Crystal, Space group, System, Theory, Work function Φ [eV]
hexagonal Hf₂TiW₃(112̄2) surface, P6₃/mmc, -, r²SCAN, 3.9
orthorhombic LaPtCd₂(130) surface, Cmcm, -, r2SCAN+rVV10, 3.6
orthorhombic LiRhAl₂(110) surface, Cmme, -, r²SCAN, 3.3
orthorhombic Mn₇Si₂B₆(111) surface, Pmmn, -, r²SCAN, 4.8
monoclinic Ni₄GeAs(101) surface, P2₁/m, no spin, r²SCAN, 4.8
orthorhombic ZrWMo(121) surface, Imma, -, GGA-PBEsol, 4.0
tetragonal Pt₅Si₄(301) surface, I4/m, -, r²SCAN, 4.9
LuHfN2, R-3m, (10-14) surface, GGA-PBEsol, 2.0
Zr3Si2, P4/mbm, (210) surface, r²SCAN, 3.7
cubic WPd₁₂(111) surface, Im3̄, -, r²SCAN, 4.8
Zr2N2Te, P-3m1, (0001) surface, r²SCAN, 5.2
tetragonal Ta₄WReB₄(201) surface, P4/m, -, r²SCAN, 4.6